Simulation summary

r2SCAN meta-GGA run on V6CoPt (Pm-3) finished: site-resolved magnetic moment (Co) = 1.03 Bohr magnetons
r2SCAN meta-GGA run on La₂B₅ (C2/c) finished: maximum ρλ over the transport axes = 51.3 ×10⁻¹⁶ Ω m², transport spin polarisation = 15 %